compound; space group; functional; remark; ΔH_mix relative to MnFe2Al3 (P4/mmm) and MnFe2In3 (P4/mmm) [meV per atom]
InAl2Fe2Mn; I4/mmm, No. 139; GGA-PBEsol; doubtful: the cell and its end members may not have kept one structure; 56.47